Calculated properties

Compound & Symmetry & Case & Functional & Remark & Result \\
\hline
TaNbCo$_{2}$Si$_{2}$ & P$\bar{4}$m2, No. 115 & biaxial ε$_{∥}$ = -0.75%, (001) plane & HSE06 & doubtful: the step to a band edge, which was taken from another method's bands, may not hold here & theoretical band gap 1.71 eV \\
boron triiodide & P6$_{3}$/m, No. 176 & 6 GPa & PET-OMat-S+D3(BJ) (machine-learned potential) & - & lowest optical phonon at the zone centre (negative if imaginary) 35.86 cm⁻¹ \\